Computed values

scandium zirconium nitride ScZr5N4 [C2/m], isolated Pb solute atom
functional: DFT-r2SCAN
heat of solution of lead on the zirconium sublattice: 2.78 eV
E_sol(Pb_Zr) at the solubility limit: 3.45 eV
ΔV per Pb-for-Zr substitution: 4.2 Å^3